Calculations on dissociation of adsorbed NHNH into 2 adsorbed NH on Mo(110) with rev-vdW-DF2 (remark: this method missed its lab check) yield an activation barrier from the adsorbed reactant of 0.22 eV and an energy of the transition state relative to the gas-phase reactant of -3.49 eV.

With rev-vdW-DF2, we obtain for HCOOH(ads) → HCOO(ads) + H(ads) on the Ru(10-11) surface (remark: this method missed its lab check) an activation barrier from the adsorbed reactant of 0.43 eV and an energy of the transition state relative to the gas-phase reactant of -0.65 eV.